First-principles data

Calculations on the reaction Ti(N(CH3)2)2Cl2* + H* → Ti(N(CH3)2)Cl2* + HN(CH3)2* on Al-terminated Al3Ti(110) with RPBE//rev-vdW-DF2 (remark: this method puts whole depositions too far uphill) yield an energy of reaction with all species adsorbed separately of -0.56 eV.
With ωB97M-V/C-PCM//B3LYP-D4 with no outer waters, we obtain for the binding of Cl⁻ to [RhCl4(H2O)2]⁻ in water to give [RhCl5(H2O)]²⁻ and H2O (remark: the same calculation in ωB97M-V/SMD missed its lab check) a log K for binding at 25 °C of 2.5.
Calculations on an isolated F adatom on clean β-Mo2N(001) with transition-state theory on rev-vdW-DF2 (remark: the same calculation in r2SCAN+rVV10 missed its lab check on barriers) yield an adatom hop rate per path along the easy diffusion direction at 25 °C of 5.6e+06 s⁻¹, an adatom hop rate per path along the easy diffusion direction at 100 °C of 8.2e+07 s⁻¹, an adatom hop rate per path along the easy diffusion direction at 250 °C of 1.8e+09 s⁻¹ and an adatom hop rate per path along the easy diffusion direction at 400 °C of 9.9e+09 s⁻¹.
With r²SCAN+rVV10, we obtain for tricarbonyl(1,3-cyclohexadiene)ruthenium adsorbed on a full inhibitor layer of ethanol (bound by EtOH → C2H5O* + ½ H2; 5.7 per nm²), less one molecule per cell, on clean Ru(0001) (surface cell area 1.57 nm²) (remark: it binds more strongly between the inhibitors) a shortest intermolecular H···H contact (molecule to inhibitor) of 2.14 angstrom, a vertical position of the precursor's Ru atom relative to the topmost non-hydrogen atom of the unperturbed layer, positive above of 2.7 angstrom and a net Bader charge of the adsorbed molecule of -0.01 e.
With PBE0-D3(BJ)//ωB97X-D3(BJ), we obtain for the gas-phase dissociative electron attachment e⁻ + CoCp(CO)(PH3) → CoCp(PH3)⁻ + CO (remark: not checked against measurements; the double hybrid and the other functionals disagree) a thermochemical threshold at 0 K of 1.31 eV.
With r²SCAN with HSE06 band edges, we obtain for the Ti interstitial in alpha-quartz germanium oxide (optimal growth conditions for doping, Ti at -4.72 eV on a chemical-potential scale where the pure element is 0) (remark: a lower state may be missing; an unsure finite-size correction; not checked against measurements) a formation energy (charge +4, Fermi level at VBM) of -7.63 eV and a formation energy (charge +3, Fermi level at VBM) of -5.93 eV.
Calculations on the bcc W(110) / FeB-type TiSi(010) junction (stacking from bottom to top, 9:2 coincidence cell, strain ≤ 2.5%, close-packed rows rotated by 4° from one crystal to the next) with PBEsol + Landauer transport (remark: the same calculation in r2SCAN missed its lab check on sharp joins of pure metals; an idealized interface) yield a specific resistance of 5.10 fΩ m², a mean electron reflection probability for incidence from the lower W of 85.0 %, an average electron reflection probability on incidence from the upper TiSi of 50.0 % and a specific Landauer conductance (per unit area) of 0.1323 ×10¹⁵ S/m².
Calculations on gaseous TiCpF3 (name: (cyclopentadienyl)trifluorotitanium) with ωB97M-V without VV10//ωB97X-D3(BJ) yield a molecular dipole moment of 3.81 D.
With scalar-relativistic CCSD(T), we obtain for the isolated neutral Fe–I diatomic system (ΔE = E_pair − ΣE_atom, lowest electronic state identified) (remark: not checked against measurements) an interaction potential at an internuclear distance of 0.5 Å of 2104.0 eV, an interaction potential at an internuclear distance of 0.6 Å of 1131.0 eV, an interaction potential at an internuclear distance of 0.7 Å of 661.0 eV, an interaction potential at an internuclear distance of 0.8 Å of 410.8 eV, an interaction potential at an internuclear distance of 0.9 Å of 262.7 eV and an interaction potential at an internuclear distance of 1 Å of 167.0 eV.
Calculations on SiCl3N(C(CH3)(NCH(CH3)2))(CH(CH3)2)* → iPr-amd* + SiCl3* on the Si-terminated CoSi2(111) surface (iPr-amd: N,N'-diisopropylacetamidinate) with harmonic transition-state theory on rev-vdW-DF2 (remark: this method missed its lab check on barriers; a lower, chelated state may have been missed; a lower path, on which other bonds change too, may exist) yield a log10 of the forward rate coefficient in s⁻¹ at 200 °C of -11.2, a log10 of the forward rate coefficient in s⁻¹ at 300 °C of -7.3 and a log10 of the forward rate coefficient in s⁻¹ at 400 °C of -4.5.
Calculations on the aqueous conversion of [Sn(C2H8N2)(H2O)2]²⁺ (distorted seesaw, singlet, ligand bound by 2 amine N) to [Sn(C2H9N2)(OH)(H2O)3]²⁺ (square pyramidal, singlet, ligand bound by 1 amine N, protonated at amine N) (balanced by liquid water; ligand, in any protonation state: ethylenediamine) with ωB97M-V/SMD//B3LYP-D4 with no outer waters (remark: not checked against measurements) yield a Gibbs energy change under standard-state conditions at 25 °C of 21.9 kJ mol⁻¹.
Calculations on Te on Pt's site at the intrinsic stacking fault on (111) in Pt in Fm-3m with PBEsol on r²SCAN geometries (remark: not checked against measurements) yield an E_seg at the site nearest the fault plane, negative for binding of -0.298 eV.